Formula  System  Functional  Remark  XPS chemical shift ΔE_b of the In 3d level relative to its mean in the defect-free film [eV]
amorphous InGaZnO4 (cooled at 270 K/ps)  In atom (with a share of the trapped electrons; neighbours O at 2.10, 2.13, 2.31 and 2.34 Å; nearest metal Zn at 2.85 Å; 2.83 Å from the defect) at interstitial H (charge -1; as a hydroxyl; nearest metals Zn at 2.5 Å, Ga at 2.6 Å, Zn at 2.6 Å, Ga at 2.8 Å and In at 2.8 Å)  HSE06 ΔSCF on r²SCAN geometries  not checked against measurements; a learned potential made the glass; it may ionize in a larger cell; metals trap two of the electrons, and in HSE06 such forms are almost never as stable as charge +1; without the cell's charged background, about 0.2 eV higher per unit of positive charge  -0.90